Nb2Se3 (P2_1/m, No. 11) / r²SCAN / elastic tensor component C11 109 GPa / elastic tensor component C12 33.9 GPa / elastic tensor component C13 47.6 GPa / elastic tensor component C22 152 GPa / elastic tensor component C23 49.3 GPa / elastic tensor component C33 142 GPa
Mn2TiSe3 (Pm, No. 6) / r²SCAN+rVV10 / elastic tensor component C11 62.5 GPa / elastic tensor component C12 17.6 GPa / elastic tensor component C13 26.5 GPa / elastic tensor component C22 91.8 GPa / elastic tensor component C23 31.7 GPa / elastic tensor component C33 85.9 GPa
Sc4Sn2C (I4/mmm, No. 139) / r²SCAN / elastic tensor component C11 190 GPa / elastic tensor component C12 33.4 GPa / elastic tensor component C13 33.5 GPa / elastic tensor component C33 178 GPa / elastic tensor component C44 31.3 GPa / elastic tensor component C66 66.3 GPa
Sr4Zn3Ga (Pmm2, No. 25) / r²SCAN / elastic tensor component C44 18.0 GPa / elastic tensor component C55 11.2 GPa / elastic tensor component C66 14.4 GPa
C18H22N4O4 (P-1, No. 2) / r²SCAN+rVV10 / elastic tensor component C11 27.1 GPa / elastic tensor component C12 32.2 GPa / elastic tensor component C13 15.2 GPa / elastic tensor component C22 65.4 GPa / elastic tensor component C23 15.6 GPa / elastic tensor component C33 19.4 GPa
Y(HCO2)3 (yttrium formate) (R3m, No. 160) / r²SCAN / elastic tensor component C11 152 GPa / elastic tensor component C12 80.2 GPa / elastic tensor component C13 55.3 GPa / elastic tensor component C33 140 GPa / elastic tensor component C44 37.1 GPa / elastic tensor component C14 -8.1 GPa
GdMoO4Cl (C2/m, No. 12) / r²SCAN / elastic tensor component C11 140 GPa / elastic tensor component C12 39.8 GPa / elastic tensor component C13 63.4 GPa / elastic tensor component C22 155 GPa / elastic tensor component C23 28.5 GPa / elastic tensor component C33 122 GPa
C16H20Mo6N6O22Zn (P-1, No. 2) / r²SCAN+rVV10 / elastic tensor component C11 81.2 GPa / elastic tensor component C12 24.4 GPa / elastic tensor component C13 25.1 GPa / elastic tensor component C22 52.7 GPa / elastic tensor component C23 33.9 GPa / elastic tensor component C33 62.7 GPa
CaPdAs (P-6m2, No. 187) / r²SCAN / elastic tensor component C11 163 GPa / elastic tensor component C12 92.1 GPa / elastic tensor component C13 46.8 GPa / elastic tensor component C33 69.1 GPa / elastic tensor component C44 29.3 GPa
FeNiIrZn (I-4m2) / r²SCAN / elastic tensor component C11 299 GPa / elastic tensor component C12 114 GPa / elastic tensor component C13 205 GPa / elastic tensor component C33 238 GPa / elastic tensor component C44 128 GPa / elastic tensor component C66 83.3 GPa
CaNi2Cu (R-3m, No. 166) / r²SCAN / elastic tensor component C11 175 GPa / elastic tensor component C12 84.9 GPa / elastic tensor component C13 68.9 GPa / elastic tensor component C33 194 GPa / elastic tensor component C44 45.0 GPa / elastic tensor component C14 7.0 GPa
Fe7Ti5O18 (P1) / r²SCAN+U / elastic tensor component C44 73.3 GPa / elastic tensor component C55 59.5 GPa / elastic tensor component C66 80.6 GPa / elastic tensor component C14 5.4 GPa / elastic tensor component C15 5.9 GPa / elastic tensor component C16 11.5 GPa